First-principles data

* BeTe in F-43m, cleavage on the (110) plane, cut between atomic planes 2.00 Å apart, with Be and Te outermost on both sides: r2SCAN+rVV10 on r2SCAN geometries (remark: not checked against measurements) relaxed cleavage energy (sum over both faces, 1×1 cell) 1.163 J m⁻², unrelaxed work of separation (both surfaces combined) 1.926 J m⁻², maximum traction under rigid separation (estimated at the r2SCAN peak-traction opening) 12.3 GPa